{"compound": "TiSi2", "space_group": "Cmcm", "method": "r²SCAN + defect scattering theory", "remark": "not checked against measurements", "residual resistivity per at.% excess Ti in the dilute limit, with Si vacancies at the 4c Si site having another Si as nearest neighbor at 2.38 Å [micro-ohm cm]": 125, "residual resistivity per at.% excess Si in the dilute limit, with Ti vacancies as the compensating defect [micro-ohm cm]": 128}